Crystal	Space group	Case	Method	Lower local-mode energy ħω_⊥ of argon transverse to the path (frozen host) [meV]	Higher Ar vibrational frequency ħω normal to the jump path in a rigid host lattice [meV]
titanium aluminum nitride (TiAlN2)	I41/amd	Ar interstitial migration, kick-out geometry at rest (Ar replaces N, which is ejected), at the highest saddle point of 3D diffusion, nearest neighbours 2 Al + 4 N + 2 Ti, N host atoms relaxed off their sites	DFT-r2SCAN	45	48